DFT results

Within r²SCAN, Ir_i in amorphous TiB2 (atom relaxed after insertion at the largest voids, unweighted mean over sites) (remark: a learned potential made the glass) is found to have a Bader charge of Ir (at rest) of -0.74 e, a Bader volume of Ir (at rest) of 17.6 Å³, a magnetic moment of Ir (at rest) of 0.0 μB and a distance from Ir to its nearest atom (at rest) of 2.11 Å. Within r2SCAN on r2SCAN+rVV10 geometries, a surface Ir atom (bonded to 9 Ir, and to N of the adsorbate; 1.1 Å below the adsorbate-free surface's top heavy atom) beside intact adsorbed NF3 on Ir(111), with a quarter layer of O in fcc hollows (2×2) (coverage 0.98 per nm²) (remark: at best metastable, as a reacted form is lower) is found to have a Bader charge of Ir (ground state) of 0.09 e and a Bader charge of Ir (with the core hole, counting its charge) of -0.07 e. an extra Ir atom in amorphous ZrB2 (relaxed from the largest voids, mean over sites) was studied in r²SCAN (remark: a learned potential made the glass), where its Bader charge of Ir (at the easiest hop's saddle) equals -1.05 e, its Bader volume of Ir (at the easiest hop's saddle) equals 20.1 Å³, its magnetic moment of Ir (at the easiest hop's saddle) equals 0.0 μB and its distance from Ir to its nearest atom (at the easiest hop's saddle) equals 2.05 Å. Within r2SCAN+rVV10, one Ir atom on suspended single-layer 1H-MoTe2 with one O substituting for Te on the upper side (adsorption site on approach from below) is found to have a Bader charge of Ir of -0.52 e, a Hirshfeld moment of Ir of 0.41 μB, a net spin moment of 1 μB, a shortest Ir-Te distance of 2.47 Å and a shortest Ir-Mo distance of 2.80 Å. Ir_i in amorphous Ta2N (atom relaxed after insertion at the largest voids, unweighted mean over sites) was studied in r²SCAN (remark: a learned potential made the glass), where its Bader charge of Ir (at rest) equals -1.78 e, its Bader volume of Ir (at rest) equals 22.3 Å³, its magnetic moment of Ir (at rest) equals 0.0 μB and its distance from Ir to its nearest atom (at rest) equals 2.36 Å. An Ir_Ge center in Ge (at the measured lattice, charge +1, atom: Ir with 4 Ge at 2.38 Å, part of the defect) was studied in r²SCAN, where its Bader charge of Ir (ground state) equals -0.69 e. Ir_i in amorphous Mo2C (atom relaxed after insertion at the largest voids, unweighted mean over sites) was studied in r²SCAN (remark: a learned potential made the glass), where its Bader charge of Ir (at the easiest hop's saddle) equals -0.75 e, its Bader volume of Ir (at the easiest hop's saddle) equals 17.6 Å³, its magnetic moment of Ir (at the easiest hop's saddle) equals 0.0 μB and its distance from Ir to its nearest atom (at the easiest hop's saddle) equals 2.17 Å. an extra Ir atom in fluorosilicate glass (SiOF) with 7% F (charge: 0, configurational average over supercells) was studied in r²SCAN (remark: the glass is a bond-switching model), where its Bader charge of Ir (at the transition state of migration) equals -0.08 e, its net spin moment (at the transition state of migration) equals 1 μB, its distance from Ir to its nearest atom (at the transition state of migration) equals 2.02 Å and its strain energy of the glass (at the transition state of migration) equals 3.24 eV. Within r2SCAN+rVV10, one Ir atom on suspended single-layer 1H-MoSe2 with one O substituting for Se on the upper side (adsorption site on approach from below) is found to have a Bader charge of Ir of -0.08 e, a Hirshfeld moment of Ir of 0.53 μB, a net spin moment of 1 μB, a shortest Ir-Se distance of 2.33 Å and a shortest Ir-Mo distance of 2.71 Å. Ir migration by the vacancy mechanism in Rh (space group Fm-3m) (on Rh's site, paired with a vacancy of Rh) was studied in r²SCAN, where its Bader charge of Ir (at the transition state) equals -0.06 e, its magnetic moment of Ir (at the transition state) equals 0.0 μB, its relaxation volume (at the transition state) equals -1.3 Å³ and its shortest Ir-Rh distance (at the transition state) equals 2.46 Å. Ir on Cu's site at the intrinsic stacking fault on (111) in Cu (space group #225) was studied in r²SCAN, where its Bader charge of Ir (on the site nearest the fault plane) equals -0.67 e, its distance from Ir to its nearest atom (on the site nearest the fault plane) equals 2.558 Å, its Bader charge of Ir (far from the fault) equals -0.68 e, its distance from Ir to its nearest atom (far from the fault) equals 2.558 Å and its relaxation volume (far from the fault) equals 3.7 Å³. Within r²SCAN, iridium in place of an tungsten atom in amorphous W2C (mean of the per-site values) (remark: a learned potential made the glass) is found to have a Bader charge of Ir of -0.54 e, a Bader volume of Ir of 16.9 Å³, a magnetic moment of Ir of 0.0 μB and a distance from Ir to its nearest atom of 2.16 Å. Within r2SCAN+rVV10, one Ir atom on unsupported perfect graphene (relaxed adsorption geometry) is found to have a Bader charge of Ir of 0.09 e, a Hirshfeld moment of Ir of 1.02 μB, a net spin moment of 1 μB and a shortest Ir-C distance of 2.06 Å. Within r2SCAN+rVV10, lone Ir atom on a substrate-free h-BN monolayer having a single vacancy at an N site (adatom arriving from the upper side, at its relaxed position) is found to have a Bader charge of Ir of -1.16 e, a Hirshfeld moment of Ir of 0.00 μB, a net spin moment of 0 μB and a shortest Ir-B distance of 1.96 Å. an extra Ir atom in amorphous W50Si20N30 (relaxed from the largest voids, mean over sites) was studied in r²SCAN (remark: a learned potential made the glass), where its Bader charge of Ir (at rest) equals -1.25 e, its Bader volume of Ir (at rest) equals 19.2 Å³, its magnetic moment of Ir (at rest) equals 0.0 μB and its distance from Ir to its nearest atom (at rest) equals 2.21 Å. Within r2SCAN on r2SCAN+rVV10 geometries, an Ir atom (bonded to 9 C) of gaseous (1,5-cyclooctadiene)(ethylcyclopentadienyl)iridium (Ir(EtCp)(cod)) (isolated, in vacuum) is found to have a Bader charge of Ir (ground state) of 0.53 e and a Bader charge of Ir (with the core hole, counting its charge) of 0.42 e. Within r2SCAN (VASP), Ir on Au's site at the intrinsic stacking fault on (111) in Au (space group #225) is found to have a Bader charge of Ir (on the site nearest the fault plane) of 0.0 e, a shortest Ir-Au distance (on the site nearest the fault plane) of 2.877 Å, a displacement of Ir off its site (on the site nearest the fault plane) of 0.01 Å, a Bader charge of Ir (far from the fault) of 0.0 e, a shortest Ir-Au distance (far from the fault) of 2.872 Å and a displacement of Ir off its site (far from the fault) of 0.00 Å. 1H-TaS2 monolayer, free-standing, with one top-side S point vacancy and one Ir atom (adsorption site on approach from below) was studied in rev-vdW-DF2, where its Bader charge of Ir equals -0.23 e, its Hirshfeld moment of Ir equals 0.00 μB, its net spin moment equals 0 μB, its shortest Ir-S distance equals 2.21 Å and its shortest Ir-Ta distance equals 2.62 Å. Within r²SCAN, iridium in place of an copper atom in amorphous Cu50Ta50 (mean of the per-site values) (remark: a learned potential made the glass) is found to have a Bader charge of Ir of -1.50 e, a Bader volume of Ir of 19.2 Å³, a magnetic moment of Ir of 0.0 μB and a distance from Ir to its nearest atom of 2.52 Å. Within r²SCAN, an Ir_i center in alpha-quartz SiO2 (space group #154) (charge -1, atom: Ir with 2 O at 2.05 to 2.12 Å and 2 Si at 2.28 Å, part of the defect) is found to have a Bader charge of Ir (ground state) of -0.74 e. interstitial Ir in a-SiN:H with 20 at.% H (q = +1, average of the lowest-energy sites of the cells) was studied in r²SCAN (remark: the glass is a bond-switching model), where its Bader charge of Ir equals -0.30 e and its net spin moment equals 0 μB. 1H-WSe2 monolayer, free-standing, with one top-side Se point vacancy and one Ir atom (adatom arriving from the upper side, at its relaxed position) was studied in r2SCAN+rVV10, where its Bader charge of Ir equals -0.56 e, its Hirshfeld moment of Ir equals 0.55 μB, its net spin moment equals 1 μB and its shortest Ir-W distance equals 2.50 Å. Within r²SCAN, iridium in place of an tantalum atom in amorphous Ru50Ta50 (mean of the per-site values) (remark: a learned potential made the glass) is found to have a Bader charge of Ir of -1.04 e, a Bader volume of Ir of 19.4 Å³, a magnetic moment of Ir of 0.0 μB and a distance from Ir to its nearest atom of 2.58 Å. IrAl (space group #221) was studied in r²SCAN, where its Bader charge of Ir (on the site beside 8 Al and 6 Ir) equals -2.24 e and its Bader charge of Al (on the site beside 8 Ir and 6 Al) equals 2.24 e. Within r²SCAN, iridium in place of an nickel atom in amorphous Ni55W45 (mean of the per-site values) (remark: a learned potential made the glass) is found to have a Bader charge of Ir of -1.00 e, a Bader volume of Ir of 16.9 Å³, a magnetic moment of Ir of 0.0 μB and a distance from Ir to its nearest atom of 2.43 Å. Ir_i in amorphous HfSiO4 (q = +2, average of the lowest-energy sites of the cells) was studied in r²SCAN (remark: a learned potential made the glass), where its Bader charge of Ir equals 1.06 e and its net spin moment equals 1 μB. Within r²SCAN, Ir_i in amorphous Ta50Si20N30 (atom relaxed after insertion at the largest voids, unweighted mean over sites) (remark: a learned potential made the glass) is found to have a Bader charge of Ir (at rest) of -1.67 e, a Bader volume of Ir (at rest) of 21.7 Å³, a magnetic moment of Ir (at rest) of 0.0 μB and a distance from Ir to its nearest atom (at rest) of 2.27 Å. Within r²SCAN, iridium in place of an ruthenium atom in amorphous Ru46W28N26 (mean of the per-site values) (remark: a learned potential made the glass) is found to have a Bader charge of Ir of -0.32 e, a Bader volume of Ir of 16.0 Å³, a magnetic moment of Ir of 0.0 μB and a distance from Ir to its nearest atom of 2.04 Å. one Ir adatom on free-standing monolayer 1H-MoS2 with two S vacancies, one per face at the closest possible separation, under 2% biaxial tensile strain (relaxed adsorption geometry) was studied in r2SCAN+rVV10, where its Bader charge of Ir equals -0.51 e, its Hirshfeld moment of Ir equals 0.68 μB, its net spin moment equals 1 μB and its shortest Ir-Mo distance equals 2.49 Å.